First-principles data

formula; symmetry; system; functional; result
orthorhombic Zr3Ge3N8; Imm2; -; DFT (PBE); volume 12.5 Å³ per atom
Ga3Al2InN3P3; P31m; -; DFT (PBE); volume 16.3 Å³ per atom
NbCrS4; -; 2D slab; DFT (PBE); "lattice constant a 3.225 Å; lattice constant b 5.563 Å; mean distance to the nearest neighbour 2.357 Å; height between the outermost atoms 3.140 Å"
CaPbNb2O6; P4mm; -; MACE-MPA-0 (machine-learned potential); formation energy -2.46 eV per atom
Mg3HgO4; Cmmm; -1.5% biaxial strain in the (100) plane; SCAN; "energy relative to the unstrained cell 4.631 meV/atom; mean in-plane stress, positive in tension -4.329 GPa"
trigonal In2YN3; P-3m1; -; PET-MAD-S 1.6+D3(BJ) (machine-learned potential); formation energy -0.72 eV per atom
tetragonal Sn2LaKO6; P4/mmm; biaxially strained by +0.8% in the (001) plane; DFT (PBEsol); computed band gap 1.28 eV
YInGa2O6; P-3m1; -; DFT (PBE); hole mass (harmonic mean over directions) 1.957 m_e